- monoclinic indium(II) selenide, atomically thin sheet, 3-layer-thick film: PBE+D3(BJ) ionization energy 5.46 eV